First-principles data

Ge3Sn2C3 (P3m1), pressurized to 6 GPa
functional: LDA
calculated energy band gap: 0.00 eV

TiIn (P4/mmm)
functional: PET-OMAD-S (machine-learned potential)
polycrystalline shear modulus in the Voigt-Reuss-Hill approximation: 52.81 GPa
VRH-averaged elastic modulus E: 134.2 GPa
second-order elastic constant C11: 174.5 GPa
second-order elastic constant C12: 50.72 GPa
second-order elastic constant C13: 71.22 GPa
second-order elastic constant C33: 143.3 GPa